Formula, Space group, System, Theory, Remark, Result
Ca-doped monoclinic HfO₂ (P21/c) with Ca on 3.12% of cation sites and charge-compensating vacancies on 1.56% of O sites, -, "in-plane lattice fixed to the polar phase's (001) plane at 0% biaxial strain, most stable orientation of this phase, one Hf₃₁CaO₆₃ special quasirandom structure", HSE06 on r²SCAN+rVV10 geometries, not checked against measurements, computed band gap Eg (counting any defect levels) 5.45 eV
IrSi, "Pnma, no. 62", "Cᵢ migration, highest-energy transition state of (100) in-plane migration, C with 2 Si and 2 Ir neighbors", r2SCAN meta-GGA, "rough, from a coarse k-mesh", relaxation volume 10.1 Å³
Sc + Rh system (two neutral atoms in free space), -, "different orbitals for different spins, lowest state found", scalar-relativistic MP2, unlike r2SCAN's, difference between the numbers of majority- and minority-spin electrons at 0.45 Å 2; difference between the numbers of majority- and minority-spin electrons at 0.5 Å 2
SiO₂ glass of ordinary density modelled by the bond-switching method, -, "one CO2 molecule, at the migration bottleneck of one glass model, inside a ring with 7 Si and 7 O members, centred 2.42 Å from the nearest atom before gas insertion, tightest contact 2.55 Å from guest C to host O", transition-state theory on r²SCAN+rVV10, not checked against measurements; the glass is a bond-switching model; uncertain by an order of magnitude or more; a real film may be far more permeable, "log₁₀ gas permeability in mol·m/(m²·s·Pa), that cell, dilute limit, 200 °C -22.5; log₁₀ gas permeability in mol·m/(m²·s·Pa), that cell, dilute limit, 400 °C -20.6; log₁₀ gas permeability in mol·m/(m²·s·Pa), that cell, dilute limit, 900 °C -18.5"
interstitial H near the interface of amorphous HfO2 on amorphous In2O3, -, "6.8 Å into the amorphous In2O3 from interface 2, bonded to 1 O at charge +1, bonded to 2 In at charge -1", r2SCAN meta-GGA, one site in one model; shallow levels aren't counted, Fermi-level-independent charge state in the band gap of amorphous In₂O₃ 1 e
Si, "Fd-3m, no. 227", "relaxed [111] tensile loading at a fixed hydrostatic pressure of 8 GPa, with the pressurized crystal as the stress and strain reference", GGA-PBEsol, not checked against measurements, ideal tensile strength σ_ideal at the first Cauchy stress maximum 26.8 GPa; engineering strain corresponding to the ideal tensile strength 20 %
a-InGaZnO₄ obtained at a quenching rate of 3 K ps⁻¹, -, "Ga atom (bonded to 4 O; 3.50 Å from the defect) at an O vacancy (charge 0; the missing O was bonded to 1 In, 1 Ga and 1 Zn; nearest metals Ga at 1.5 Å, Zn at 1.8 Å, In at 1.8 Å, In at 3.4 Å and Zn at 3.4 Å)", LAK on r²SCAN geometries, such values missed their lab check; a learned potential made the glass, ⁷¹Ga C_Q 15.3 MHz
gas-phase reaction MoOI2 → MoOI + I, -, -, a collision-limit estimate on CCSD(T)//PBE0-D3(BJ) with Lindemann falloff, not checked against measurements, decadic logarithm of the maximum rate coefficient in s⁻¹ at 300 °C in 100 Pa of N₂ -14.3
[CoF₂(H₂O)₄]⁺ cation in water, -, "singlet state, octahedral geometry", B3LYP-D4/C-PCM with 12 explicit outer waters, -, mean bond length ⟨Co–F⟩ 1.856 Å; ⟨r(Co–OH2)⟩ 1.921 Å; no. of H-bonds donated to outer H₂O 7; H-bond count with outer waters (solute as acceptor) 3
amorphous InGaO_x (In/Ga = 1/2), -, "In atom (bonded to 6 O at 2.12 to 2.28 Å), undefected host, quenched structure no. 1", LAK on r²SCAN geometries, "such values missed their lab check, which had only other elements; a learned potential made the glass", ¹¹⁵In quadrupolar coupling constant C_Q 154 MHz
Ne + Pb system (two neutral atoms in free space), -, "lowest-energy electronic solution found, classical scattering integral over the repulsive part of the pair potential, energy as ECM", scalar-relativistic CCSD(T), not checked against measurements, momentum transfer cross-section σmt at a collision energy of 100 eV 3.79 Å²; momentum transfer cross-section σmt at a collision energy of 300 eV 2.29 Å²; momentum transfer cross-section σmt at a collision energy of 1000 eV 1.16 Å²; momentum transfer cross-section σmt at a collision energy of 3000 eV 0.573 Å²
rutile TiO2, -, "(111) film strained 25% of the way to the lattice of IrO2, space group C2/m", GGA-PBEsol, not checked against measurements; its symmetry isn't settled, "elastic strain energy relative to the stress-free state 1.8 meV per formula unit; average biaxial stress (+ tensile, − compressive) -0.5 GPa; in-plane lattice-mismatch strain via basal parameter a (negative if compressive) -0.66 %; in-plane strain ε∥ applied via c (> 0 for tension) 1.83 %"